Within optB86b-vdW, Co4AlInGaGe in Pmm2 is found to have a DOS within ~0.4 eV of E_F of 0.596 states/eV per atom, a spin polarisation near the Fermi level of 9.48 % and a largest local magnetic moment (spin contribution) of 0.610 Bohr magnetons.
Sn2S3Se in P-3m1 was studied in r2SCAN+D3(BJ), where its lowest q = 0 optical phonon frequency ν_opt (minus sign if imaginary) equals 71.02 1/cm.